Compound; Symmetry; Case; Functional; Remark; Result
orthorhombic Cu₂HgSiSe₂Te₂; #39; -; HSE06; doubtful: it includes the strain energy of another functional's geometry; energy relative to the Fmm2 ordering 21.21 meV per atom
tetragonal MoRh₆Sn; #123; +1% (001) biaxial strain; SevenNet-0 (machine-learned potential); -; mean atomic volume 15.2 Å³ per atom
rhombohedral CdHg₃MgTe₅; #160; external pressure of 1.5 GPa; mTASK; -; computed direct band gap 0.527 eV
cubic Sr₂TiRuO₆; #225; -; PBEsol; -; "electronic density of states near the Fermi level (within about 0.2 eV) 0.300 states/eV per atom; spin polarization near the Fermi level -39.12 %; Hill shear modulus 101.1 GPa; Young's modulus (Voigt–Reuss–Hill average) 257.6 GPa; C11 353.8 GPa; C12 108.1 GPa"